Computed values

Compound  System  Theory  Remark  Ground-state Bader charge of Pt [e]  Bader charge on Pt in the core-hole state, including the charge of the hole [e]
Pt(111) (clean surface)  surface Pt atom (bonded to 9 Pt, and to In of the adsorbate; level with the adsorbate-free surface's top heavy atom; one of 3 alike) beside the adsorbed product of the step InMe3 → InMe2* + Me*, coverage 0.94 per nm²  r2SCAN on r2SCAN+rVV10 geometries  the program warned about the relaxation's electronic state; the product may have lower forms  -0.14  -0.07